Simulation summary

Q: What does GGA-PBE give for cubic Al₂CoRu (space group Fm3̄m, no. 225)?
A: The bulk modulus is 191 GPa.

Q: What does MACE-MPA-0 (machine-learned potential) give for orthorhombic Ni₈PtFe₃ (space group Pmmm, no. 47)?
A: The bulk modulus is 215 GPa.

Q: What does GGA-PBEsol give for Cu3Au-type Ir₃V (cell parameters taken from TaIr₃)?
A: The bulk modulus is 249 GPa.

Task: estimate the PET-MAD-S 1.6 (machine-learned potential) result for triclinic Pt₂AlAuF₁₂ (space group P1̄, no. 2).
Answer: bulk modulus 34 GPa

Q: What does GGA-PBE give for tetragonal InTlSe₂ (space group I4/mcm, no. 140)?
A: The bulk modulus is 23 GPa.

Q: What does PBE+D3(BJ) give for TiSnTe4 (space group P2/m)?
A: The bulk modulus is 38 GPa.

Task: estimate the MACE-MPA-0 (machine-learned potential) result for NbCo3 (space group Pm-3m) (on the lattice of NbZn3).
Answer: bulk modulus 45 GPa

Task: estimate the PET-MAD-S 1.6 (machine-learned potential) result for hexagonal ordered Si₀.₅Ge₀.₅ (space group P6₃/mmc, no. 194).
Answer: bulk modulus 84 GPa

Task: estimate the SevenNet-0 (machine-learned potential) result for cubic TiSiO₄ (space group F4̄3m, no. 216).
Answer: bulk modulus 118 GPa

Q: What does PBE+D3(BJ) give for L12 InLa₃?
A: The bulk modulus is 42 GPa.

Task: estimate the SevenNet-l3i5 (machine-learned potential) result for monoclinic Co₃PdGe₂Si₂ (space group Pm, no. 6) (remark: doubtful: it relaxed to a cell whose proportions differ from the given one's by over 8%).
Answer: bulk modulus 145 GPa

Q: What does PET-MAD-S 1.6 (machine-learned potential) give for trigonal InCuAg₂ (space group P3m1, no. 156)?
A: The bulk modulus is 79 GPa.

Q: What does GGA-PBE give for CaCdAsI (space group Pmm2)?
A: The bulk modulus is 19 GPa.

Q: What does GGA-PBEsol give for Al3P2As (space group Imm2)?
A: The bulk modulus is 82 GPa.

Task: estimate the DFT-LDA result for trigonal AlSc₂N₃ (space group P3̄m1, no. 164).
Answer: bulk modulus 239 GPa

Task: estimate the MACE-MPA-0 (machine-learned potential) result for rhombohedral ordered NiSn₀.₂₅Si₀.₇₅ (space group R3, no. 146).
Answer: bulk modulus 139 GPa